Simulation summary

Al(C2H5)F* → Al(C2H5)* + F* on D0₂₃-ZrAl3(110), Al-terminated
functional: rev-vdW-DF2
Al-F distance in the transition state (breaking bond): 3.49 Å
magnitude of the transition state's imaginary frequency (rigid slab): 59 cm-1
net Bader charge on the adsorbate in the transition state: -0.95 e
zero-point correction to the forward barrier: -0.02 eV

amorphous In-Zn mixed oxide with a molar In-to-Zn ratio of 5:1, O atom (bonded to 4 In at 2.15 to 2.22 Å), defect-free, melt-quenched sample 7
functional: DFT-r2SCAN
remark: such values missed their lab check; a learned potential made the glass; the sign means little, as η is near 1
quadrupole coupling C_Q of ¹⁷O: 1.21 MHz
field-gradient asymmetry η: 0.95

rutile O2Sn in P42/mnm, cadmium incorporated on the tin sublattice (CdSn), net magnetization 1 μB (q = -1), 0 μB (q = -2)
functional: DFT-r2SCAN
remark: this method missed its lab check
transition level above valence band (-1/-2): 0.83 eV
transition level below conduction band (-1/-2): 0.95 eV

Ni3Al in Pm-3m, Br migration by the interstitial mechanism, on the way Br takes a site of Ni and pushes that atom out, at the highest saddle for diffusion in three dimensions, Br next to 5 Ni and 2 Al, host Ni displaced off the lattice sites
functional: DFT-r2SCAN
remark: run without spin, though r2SCAN would give the crystal moments; rough, from a coarse k-mesh
relaxation volume: 29.8 Å³

O-site F dopant in amorphous InGaZnO (In/Ga/Zn = 1/3/2), O site, d(Ga–O) = 1.85, 1.87, 1.89 Å in the defect-free cell, EF = E_CBM, chemical potentials from ½F2 and ½O2
functional: HISS
remark: a learned potential made the glass; not checked against measurements; one site in one model
formation energy (charge +1): 1.09 eV

Al(N(CH3)2)3* + RuCl4* → Al(N(CH3)2)3Cl* + RuCl3* on the Al/Ru-terminated RuAl(110) surface
functional: harmonic transition-state theory on rev-vdW-DF2
remark: this method missed its lab check on barriers; further bonds break past the saddle
log10 of the forward rate constant in s⁻¹ (200 °C, per site at unit coverages): 2.1
log10 of the forward rate constant in s⁻¹ (300 °C, per site at unit coverages): 4.2
log10 of the forward rate constant in s⁻¹ (400 °C, per site at unit coverages): 5.6
log10 of the backward rate constant in s⁻¹ (300 °C, per site at unit coverages): 9.7

α-cristobalite SiO2(101) at a hydroxyl coverage of 4.9 nm⁻² (one OH per silanol Si), reaction O-SiH2(SiH3)* + NH3 → O-SiH2(NH2)* + SiH4 (co-reactant's ligand exchange; following O-H* + Si3H8 → O-SiH2(SiH3)* + SiH4; the grafted Si is bonded to one O of the surface), cell area 1.63 nm²
functional: transition-state theory on RPBE//r2SCAN+rVV10
remark: r2SCAN+rVV10 missed its lab check on barriers; a higher saddle may lie on the way
log10 of the rate of crossing the barrier in s⁻¹ (from the gas at 1 Torr, per free site, 100 °C): -16.4
log10 of the rate of crossing the barrier in s⁻¹ (from the gas at 1 Torr, per free site, 200 °C): -12.6
log10 of the rate of crossing the barrier in s⁻¹ (from the gas at 1 Torr, per free site, 300 °C): -10.0
log10 of the rate of crossing the barrier in s⁻¹ (from the gas at 1 Torr, per free site, 400 °C): -8.3
log10 of the rate constant of crossing the barrier in s⁻¹ (from the adsorbed state, 100 °C): -10.8
log10 of the rate constant of crossing the barrier in s⁻¹ (from the adsorbed state, 200 °C): -6.1

CH3 adsorbed on Co/Si-terminated CoSi(100) precovered with 1.9 (Cp) per nm², 1.56 nm² cell
functional: RPBE//rev-vdW-DF2
remark: the same calculation in rev-vdW-DF2 missed its lab check on clean surfaces
adsorption energy (negative if bound): -1.64 eV

a free-standing (011) film of 8 cation layers cut from monoclinic (P21/c) Hf0.5Zr0.5O2, Hf and Zr in alternate planes, with 1 HCl taken up on each face per 38 Å² cell
functional: r2SCAN+rVV10
remark: not checked against measurements; sensitive to the arrangement of H
spacing between cation layers 7 and 8 (counted from the face with the higher vacuum level): 1.414 Å

reaction of Ru(OH)F4 with H2O to form Ru(OH)2F3 and HF in the gas phase
functional: ωB97X-D3(BJ)
Ru-F distance (reacting bond in the first reactant): 1.84 Å
Ru-F Mayer bond order (reacting bond in the first reactant): 0.88
Hirshfeld charge on the Ru in the first reactant: 0.99 e
H-O distance (reacting bond in the second reactant): 0.96 Å
H-O Mayer bond order (reacting bond in the second reactant): 1.00

amorphous In-Zn oxide (In:Zn = 1:3), O atom (bonded to 3 In and 1 Zn at 1.95 to 2.32 Å), defect-free, quenched sample 7
functional: DFT-r2SCAN
remark: such values missed their lab check; a learned potential made the glass
quadrupole coupling C_Q of ¹⁷O: 2.14 MHz
field-gradient asymmetry η: 0.71

Al3Hf in I4/mmm, TiAl3-type (D0_22), 0.2 at.% Al-rich
functional: RPBE + transition-state theory with r2SCAN vibrations
remark: the same calculation in r2SCAN missed its lab check on diffusion in compounds; a lower path may exist
Arrhenius activation energy at 300 °C of the net-transport (not tracer) diffusivity of Al (in the basal plane): 1.53 eV
log10 of the net-transport (not tracer) diffusivity of Al in cm²/s at 100 °C (in the basal plane): -23.8
log10 of the net-transport (not tracer) diffusivity of Al in cm²/s at 300 °C (in the basal plane): -16.6
log10 of the net-transport (not tracer) diffusivity of Al in cm²/s at 400 °C (in the basal plane): -14.6

3C-SiC (F-43m) with O on 6.25% of the Si sites (3.0×10²¹ cm⁻³), periodic array of neutral dopants, at the undoped r2SCAN lattice, site symmetry mm2, no spin-orbit coupling
functional: LAK on r2SCAN geometries
remark: not checked against measurements; other states lie between the host-like edges
computed change in the band gap on doping (between the host-like band edges): 0.413 eV

clean anatase TiO2(001), etch step *Ti + *OH + HCl(g) → *Ti-Cl + H2O(g) (HCl turning OH into H2O; once the site has reacted with 1 HCl), 1.28 nm² supercell
functional: r2SCAN+rVV10
remark: the path doesn't form the gaseous product; the saddle covers only a later part of the step; the surface is metastable, as it has a lower form
Ti-Cl distance at the transition state (a bond that the reaction forms): 2.62 Å
O-H distance at the transition state (a bond that the reaction forms): 2.35 Å
Cl-H distance at the transition state (a bond that the reaction breaks): 1.30 Å
O-Ti distance at the transition state (a bond that the reaction breaks): 1.80 Å
lower bound on the transition state's imaginary frequency: 365 cm-1

tin substituting for gallium near the interface of amorphous SiO2 on amorphous InGaZnO4, model 2, distance to interface 1 = 2.5 Å, in a-InGaZnO4, O coordination number 4
functional: DFT-HSE06
remark: one site in one model; shallow levels aren't counted; includes a wider rearrangement of the stack
stable charge across the gap of amorphous InGaZnO4: 1 e

(111) surface of copper, initially bare, with 4.6 oxygen atoms added per square nanometer, recoil ejection of CuO from the surface, CuO with its shared ligands kicked outward normal to the surface, its Cu bonded to 9 surface Cu atoms and its O atoms making 2 bonds to surface Cu, Cu 1.10 Å under the uppermost atom, 0.66 nm², 0 K, one run at 7.869 eV recoil
functional: r2SCAN molecular dynamics
gain in potential energy (at 13.34 fs): 0.97 eV
gain in potential energy (at 26.01 fs): 1.87 eV
gain in potential energy (at 41.71 fs): 2.39 eV
gain in potential energy (at 61.47 fs): 3.49 eV
gain in potential energy (at 81.3 fs): 3.84 eV
gain in potential energy (at 99.22 fs): 4.63 eV